Simulation summary

HSE06@PBE predicts that Ga6AlInP8 (Pm) (+1.6% uniaxial strain along [010]) has a theoretical band gap Eg of 2.03 eV.
MACE-MPA-0 (machine-learned potential) predicts that colquiriite-type LiCaVF6 has a volume of 13.2 Å³/atom.